* sapphire (alumina), Cu$_\text{Al}$, charge -1, spin 1/2, about C1 symmetry, nucleus: O with 3 Al at 1.80 to 1.92 Å and 1 Cu at 2.16 Å, 2.16 Å from the atom with the most spin: r2SCAN on HSE06 geometries (remark: in a test radical the isotropic part was over 25% off the all-electron value) a$_{iso}$(¹⁷O) -8.07 MHz, axial component of the ¹⁷O hyperfine tensor, (A∥ − A$_{iso}$)/2 -4.53 MHz
* hafnon (hafnium silicate), V$_\text{O}$-H$_\text{i}$, charge 0, spin 1/2, about Cs symmetry, nucleus: O with 1 Si at 1.62 Å and 2 Hf at 2.10 to 2.25 Å, 5.74 Å from the atom with the most spin: r2SCAN on HSE06 geometries (remark: this charge is never the stable one; in a test radical the isotropic part was over 25% off the all-electron value) a$_{iso}$(¹⁷O) -22.5 MHz, axial component of the ¹⁷O hyperfine tensor, (A∥ − A$_{iso}$)/2 -1.08 MHz
* alpha-quartz silica [P3$_2$21], Al$_\text{Si}$-V$_\text{O}$, charge 0, spin 1/2, about C1 symmetry, nucleus: O with 2 Si at 1.61 to 1.63 Å, 1.61 Å from the atom with the most spin: DD-PBE0 on HSE06 geometries (remark: this charge is never the stable one) a$_{iso}$(¹⁷O) -65.7 MHz, axial component of the ¹⁷O hyperfine tensor, (A∥ − A$_{iso}$)/2 -5.86 MHz, e²qQ/h for ¹⁷O -5.82 MHz, net spin within the atom's Voronoi cell 0.041 electrons
* baddeleyite-type hafnium oxide, Cr$_\text{Hf}$, charge +1, spin 1/2, about C1 symmetry, nucleus: O with 1 Cr at 1.64 Å and 2 Hf at 2.40 to 2.52 Å, 1.64 Å from the atom with the most spin: r2SCAN on HSE06 geometries (remark: in a test radical the isotropic part was over 25% off the all-electron value) a$_{iso}$(¹⁷O) 16.4 MHz, axial component of the ¹⁷O hyperfine tensor, (A∥ − A$_{iso}$)/2 -6.24 MHz
* HfZrO4 [Pc], Mg on Hf's site, polar orthorhombic phase, Hf and Zr in alternate (001) planes, charge -1, spin 1/2, about C1 symmetry, nucleus: O with 1 Hf at 1.99 Å, 1 Zr at 2.08 Å and 1 Mg at 2.16 Å, 2.67 Å from the atom with the most spin: r2SCAN on HSE06 geometries (remark: in a test radical the isotropic part was over 25% off the all-electron value) a$_{iso}$(¹⁷O) -10.1 MHz, axial component of the ¹⁷O hyperfine tensor, (A∥ − A$_{iso}$)/2 -9.93 MHz
* alpha-quartz germanium dioxide [P3$_1$21], V$_\text{Ge}$, charge -3, spin 1/2, about C1 symmetry, nucleus: O with 1 Ge at 1.77 Å, with the most spin: PBEsol on HSE06 geometries (remark: this charge is never the stable one; another electronic state than HSE06's) a$_{iso}$(¹⁷O) -13.0 MHz, axial component of the ¹⁷O hyperfine tensor, (A∥ − A$_{iso}$)/2 59.6 MHz, e²qQ/h for ¹⁷O 12.8 MHz, net spin within the atom's Voronoi cell 0.838 electrons
* β-gallium oxide, Fe$_\text{Ga}$-H$_\text{i}$, charge +1, spin 5/2, on the Ga site with 6 O at a mean 2.00 Å, about Cs symmetry, nucleus: O with 3 Ga at 1.86 to 2.08 Å and 1 Fe at 2.13 Å, 2.13 Å from the atom with the most spin, mean of 2 alike: DFT-HSE06 a$_{iso}$(¹⁷O) -9.40 MHz, axial component of the ¹⁷O hyperfine tensor, (A∥ − A$_{iso}$)/2 -2.55 MHz, e²qQ/h for ¹⁷O -2.65 MHz, asymmetry parameter of the electric-field-gradient (EFG) tensor 0.32, net spin within the atom's Voronoi cell 0.070 electrons, atomic s spin population ρ$_s$ (PAW sphere) 0.006 electrons
* monoclinic IGZO [P2/m], Os$_\text{Ga}$, Ga and Zn ordered in rows, charge +3, spin 1, about Cs symmetry, nucleus: O with 1 Os at 1.89 Å and 3 In at 2.30 to 2.39 Å, 1.89 Å from the atom with the most spin: r2SCAN on HSE06 geometries (remark: in a test radical the isotropic part was over 25% off the all-electron value) a$_{iso}$(¹⁷O) -11.3 MHz, axial component of the ¹⁷O hyperfine tensor, (A∥ − A$_{iso}$)/2 6.77 MHz